Computed values

Q: What does r²SCAN give for orthorhombic barium monoferrite (BaFe2O4) (Fmmm)?
A: The density is 4.53 g/cm³ and the cohesive energy is 5.28 eV/atom.
As measured, BaFe2O4 (hexagonal, P63/mmc) has a density of 4.78 g/cm³ (298 K, X-ray).